First-principles data

| Crystal | System | Functional | Magnetic moment summed over the atomic spheres of the NH at 5.15 fs [μ_B] | Magnetic moment summed over the atomic spheres of the NH at 11.48 fs [μ_B] | Magnetic moment summed over the atomic spheres of the NH at 21.35 fs [μ_B] | Magnetic moment summed over the atomic spheres of the NH at 34.05 fs [μ_B] | Magnetic moment summed over the atomic spheres of the NH at 51.27 fs [μ_B] | Magnetic moment summed over the atomic spheres of the NH at 71.26 fs [μ_B] |
|---|---|---|---|---|---|---|---|---|
| initially bare β-Si3N4(10-10), then modified (added HF: 0.8 per nm²) | recoil ejection of NH from the surface, kick along the outward normal to the group NH as a whole, which has 2 N-Si bonds to the surface and whose N lies 2.06 Å below the highest atom, 1.32 nm² cell at 0 K, one trajectory after a recoil of 9.198 eV | r²SCAN molecular dynamics | 0.00 | 0.00 | 0.19 | 1.12 | 1.27 | 1.26 |